Computed values

CaYIr4B4 (space group F222, no. 22) was studied in r²SCAN, where its density equals 10.70 g/cc, its energy relative to competing phases equals 1 meV atom⁻¹, its atomization energy per atom equals 6.75 eV/atom and its electronic DOS g(E_F) equals 0.31 per eV per atom. NdPtSb (space group P63mc, no. 186) was studied in GGA-PBE, where its density equals 10.39 g/cc and its electronic DOS g(E_F) equals 0.28 per eV per atom. Within r²SCAN, Mo2Be3Si (space group P63/mmc, no. 194) is found to have a density of 6.28 g/cc, an energy relative to competing phases of -25 meV atom⁻¹, an atomization energy per atom of 4.95 eV/atom and an electronic DOS g(E_F) of 0.29 per eV per atom. Within r2SCAN+rVV10, HgTlSi5As3 (space group R3m, no. 160) is found to have a density of 5.12 g/cc, an energy relative to competing phases of 111 meV atom⁻¹ and an electronic DOS g(E_F) of 0.00 per eV per atom. Within r²SCAN, Ca6MgCu2 (space group Immm, no. 71) is found to have a density of 2.32 g/cc, an energy relative to competing phases of 26 meV atom⁻¹, an atomization energy per atom of 2.50 eV/atom and an electronic DOS g(E_F) of 0.91 per eV per atom. VNi6Rh (space group Cmmm, no. 65) was studied in r²SCAN, where its density equals 9.40 g/cc, its energy relative to competing phases equals 45 meV atom⁻¹, its atomization energy per atom equals 4.85 eV/atom and its electronic DOS g(E_F) equals 0.85 per eV per atom. Li2Zn3O4 (space group P-4m2, no. 115) was studied in r²SCAN, where its density equals 4.79 g/cc, its energy relative to competing phases equals 28 meV atom⁻¹ and its atomization energy per atom equals 3.84 eV/atom. Within GGA-PBE, USi2 (space group I41/amd) is found to have a density of 9.02 g/cc, an atomization energy per atom of 5.47 eV/atom and an electronic DOS g(E_F) of 1.20 per eV per atom. Experimentally, it has a density of 8.98 g/cm³ (body-centred tetragonal, theoretical density). InSeBr (space group R3m) was studied in GGA-PBE, where its density equals 4.47 g/cc, its energy relative to competing phases equals 23 meV atom⁻¹ and its atomization energy per atom equals 2.77 eV/atom. When InSeBr (CdCl2 type, R-3m) is measured, the density is 5.11 g/cm³ (experimental density, not X-ray). Within r2SCAN+rVV10, Ca2Sc2S5 (space group Cmcm, no. 63) is found to have a density of 2.86 g/cc and an atomization energy per atom of 5.45 eV/atom. Li3NbO4 (space group P63/mmc, no. 194) was studied in r²SCAN, where its density equals 3.55 g/cc and its atomization energy per atom equals 5.43 eV/atom. Within GGA-PBE, RbKAu2 (space group I41/amd) is found to have a density of 5.06 g/cc, an energy relative to competing phases of 34 meV atom⁻¹ and an atomization energy per atom of 2.18 eV/atom. CsRbTe (space group P4/nmm, no. 129) was studied in GGA-PBE, where its density equals 3.67 g/cc, its energy relative to competing phases equals 23 meV atom⁻¹ and its atomization energy per atom equals 2.31 eV/atom. Within r2SCAN+rVV10, GdReO4Br2 (space group I-4m2, no. 119) is found to have a density of 5.21 g/cc and an atomization energy per atom of 5.47 eV/atom. Within r²SCAN, MnNi6In (space group P-6m2, no. 187) is found to have a density of 9.03 g/cc, an energy relative to competing phases of 81 meV atom⁻¹, an atomization energy per atom of 4.27 eV/atom and an electronic DOS g(E_F) of 0.76 per eV per atom. CdMnTe2 (space group I-42d) was studied in r2SCAN+rVV10, where its density equals 5.38 g/cc, its energy relative to competing phases equals 7 meV atom⁻¹ and its atomization energy per atom equals 2.98 eV/atom. Within r2SCAN+U, CrRh2VO6 (space group R3, no. 146) is found to have a density of 6.56 g/cc and an energy relative to competing phases of 25 meV atom⁻¹. MgAl2Si2 (space group P-3m1, no. 164) was studied in r²SCAN, where its density equals 2.34 g/cc, its energy relative to competing phases equals 38 meV atom⁻¹, its atomization energy per atom equals 3.67 eV/atom and its electronic DOS g(E_F) equals 0.13 per eV per atom. Within r²SCAN, LaOs2Al2 (space group I4/mmm) is found to have a density of 9.88 g/cc, an atomization energy per atom of 5.72 eV/atom and an electronic DOS g(E_F) of 0.846 per eV per atom. Within GGA-PBE, Zn2PN3 (space group Cmc21, no. 36) is found to have a density of 5.25 g/cc, an energy relative to competing phases of -235 meV atom⁻¹ and an atomization energy per atom of 3.94 eV/atom. Within r²SCAN, alpha-CoSO4 is found to have a density of 3.87 g/cc and an atomization energy per atom of 4.58 eV/atom. Experiment gives it a density of 3.87 g/cm³ (low-temperature orthorhombic, NiSO4 type, powder, 298 K). B1 ScSb was studied in r²SCAN, where its density equals 5.44 g/cc, its energy relative to competing phases equals -209 meV atom⁻¹, its atomization energy per atom equals 4.41 eV/atom and its electronic DOS g(E_F) equals 0.14 per eV per atom. Experimentally, it has a cohesive energy of 774 kJ/mol (heats of formation). Within r²SCAN, PaIrIn (space group P-62m, no. 189) is found to have a density of 14.04 g/cc, an atomization energy per atom of 6.02 eV/atom and an electronic DOS g(E_F) of 0.338 per eV per atom. Within rev-vdW-DF2, TaSCl (space group R3m, no. 160) is found to have a density of 6.73 g/cc and an energy relative to competing phases of 60 meV atom⁻¹.